Simulation summary

crystal; symmetry; system; method; remark; result
AlHf2Si2; Immm, No. 71; -; DFT-HSE06; -; "DOS within ~0.2 eV of E_F 0.328 states/eV per atom; Hill shear modulus 88.97 GPa; aggregate Young's modulus Y (VRH) 222.0 GPa; isotropic Poisson ratio (VRH) 0.248; polycrystalline longitudinal elastic wave velocity v_l 5.501 km s⁻¹; shear sound speed (polycrystalline) 3.186 km s⁻¹"
C15 Ir2La; -; -; AM05+U; -; DOS within ~0.2 eV of E_F 0.581 states/eV per atom
In4NP2As; R3m; at 4 GPa; DFT-r2SCAN; -; DOS within ~0.2 eV of E_F 0.063 states/eV per atom
CdNi6Ta; P4/mmm, No. 123; -; N12; -; DOS within ~0.2 eV of E_F 0.790 states/eV per atom
Mn3LiS4F2; P-3m1, No. 164; -; DFT-HSE06; -; "DOS within ~0.2 eV of E_F 0.135 states/eV per atom; spin polarization around the Fermi energy 100 %; largest local magnetic moment (spin contribution) 4.289 Bohr magnetons"
Ti2Cr; Cmcm; +1.2% uniaxial strain along [010]; DFT-r2SCAN; -; "DOS within ~0.2 eV of E_F 1.350 states/eV per atom; elastic strain energy 1.020 meV atom⁻¹; uniaxial normal stress (compression negative) 1.518 GPa"
In2Mn; P4/mmm, No. 123; -; rSCAN; -; "DOS within ~0.2 eV of E_F 0.510 states/eV per atom; average Fermi velocity 6.848 10⁵ m/s; spin polarization around the Fermi energy -20.18 %; largest local magnetic moment (spin contribution) 3.547 Bohr magnetons"
WTiSSe3; P3m1, No. 156; -; rVV10; -; "DOS within ~0.2 eV of E_F 0.365 states/eV per atom; Hill shear modulus 28.16 GPa; aggregate Young's modulus Y (VRH) 69.53 GPa; C11 126.6 GPa; C12 21.77 GPa; C13 20.32 GPa"
Nb2TiSi2; P4/mbm, No. 127; -; DFT-PBEsol; -; "DOS within ~0.2 eV of E_F 0.277 states/eV per atom; Hill shear modulus 132.2 GPa; aggregate Young's modulus Y (VRH) 323.0 GPa; C11 366.0 GPa; C12 102.4 GPa; C13 120.3 GPa"
W2MoTa; Fm-3m, No. 225; -; mBEEF; doubtful; DOS within ~0.2 eV of E_F 0.373 states/eV per atom
W3Nb5; P4/mmm, No. 123; -; vdW-DF-cx; -; DOS within ~0.2 eV of E_F 0.863 states/eV per atom
AlHg2AgO4; I-42m, No. 121; -; DFT (LDA); -; DOS within ~0.2 eV of E_F 0.273 states/eV per atom